Simulation summary

Q: What does HSE06 hybrid DFT give for the (110) face of diamond cubic elemental silicon (H-passivated thin film, t = 5.8 Å)?
A: The VBM depth below vacuum is 5.32 eV.

Task: estimate the HSE06@PBE result for an atomically thin sheet of GeP (germanium monophosphide) (C2/m, no. 12) (N = 2 layers).
Answer: VBM depth below vacuum 5.12 eV

Task: estimate the PBE+D3 result for the (100) face of α-anhydrous cadmium sulfate (thickness t = 9.8 Å).
Answer: VBM depth below vacuum 7.62 eV

Task: estimate the DFT (PBE) result for a sheet of TlI.
Answer: VBM depth below vacuum 5.34 eV

Task: estimate the DFT (PBEsol) result for the (11-20) face of GeSeSn4Te4 (R3m, no. 160) (thickness t = 6.5 Å).
Answer: VBM depth below vacuum 4.50 eV

Q: What does r2SCAN meta-GGA give for the (11-20) face of As2Ga5PSb2 (R3m, no. 160) (thickness t = 4.1 Å)?
A: The VBM depth below vacuum is 5.33 eV.

Task: estimate the DFT (PBE) result for the (11-20) face of Cd2IP (P3m1, no. 156) (thickness t = 6.5 Å).
Answer: VBM depth below vacuum 5.31 eV

Task: estimate the DFT (PBE) result for the (110) face of F6NaRbTi (F-43m, no. 216) (thickness t = 12.0 Å).
Answer: VBM depth below vacuum 8.33 eV

Task: estimate the DFT (PBEsol) result for the (11-20) face of AsGa2P (P3m1, no. 156) (thickness t = 7.8 Å).
Answer: VBM depth below vacuum 5.36 eV

Q: What does HSE06@PBE give for the (001) face of BiNaO2 (C2/c, no. 15) (thickness t = 9.6 Å)?
A: The VBM depth below vacuum is 5.42 eV.

Q: What does HSE06@PBE give for the (0001) surface of α-quartz SiO2 (P3121) (5.5 Å film)?
A: The VBM depth below vacuum is 9.65 eV.
In the lab, SiO2 (amorphous) shows an ionisation energy of 9.4 eV.

Q: What does r²SCAN+D3(BJ) give for an atomically thin sheet of BiCl4Li (C2/m, no. 12) (1-layer)?
A: The VBM depth below vacuum is 7.76 eV.

Q: What does PBEsol+D3 give for the (010) face of C4CaMg (Cm, no. 8) (thickness t = 5.5 Å)?
A: The VBM depth below vacuum is 5.92 eV.

Task: estimate the HSE06 hybrid DFT result for the (001) face of HfTiO4 (hafnium titanate) (P2/c, no. 13) (thickness t = 5.0 Å).
Answer: VBM depth below vacuum 7.04 eV

Task: estimate the DFT (PBEsol) result for the (110) face of AgGaO2 (silver gallate) (I-42d, no. 122) (thickness t = 7.2 Å).
Answer: VBM depth below vacuum 6.13 eV

Task: estimate the RPBE result for the (010) face of AlInN6Sc4 (Cmmm, no. 65) (thickness t = 20.2 Å).
Answer: VBM depth below vacuum 3.64 eV

Task: estimate the HSE06@PBE result for the (11-20) face of Al2InP3 (P3m1, no. 156) (thickness t = 4.0 Å).
Answer: VBM depth below vacuum 6.29 eV

Q: What does r2SCAN meta-GGA give for the (110) face of rock-salt strontium monosulfide (Fm-3m, no. 225) (thickness t = 4.2 Å)?
A: The VBM depth below vacuum is 4.79 eV.

Task: estimate the HSE06 hybrid DFT result for an atomically thin sheet of InS (indium(II) sulfide) (P6_3/mmc, no. 194) (N = 4 layers).
Answer: VBM depth below vacuum 6.38 eV

Task: estimate the r2SCAN meta-GGA result for an atomically thin sheet of Ge5S3Se5Sn3 (Pm, no. 6) (1-layer) (remark: doubtful).
Answer: VBM depth below vacuum 4.84 eV

Task: estimate the DFT-LDA result for a (110) thin film of InAs (indium monoarsenide) (thickness ≈ 9 Å, Sb substituted for the outermost As).
Answer: VBM depth below vacuum 4.61 eV

Q: What does DFT-LDA give for the (001) face of KS2Sb (C2/c, no. 15) (thickness t = 14.8 Å)?
A: The VBM depth below vacuum is 5.01 eV.

Q: What does PBE+D3(BJ) give for an atomically thin sheet of BiSb5Te9 (Cm, no. 8) (1-layer)?
A: The VBM depth below vacuum is 4.97 eV.

Q: What does DFT (PBE) give for the (100) face of O5TiW (Pmn2_1, no. 31) (thickness t = 3.8 Å)?
A: The VBM depth below vacuum is 6.56 eV.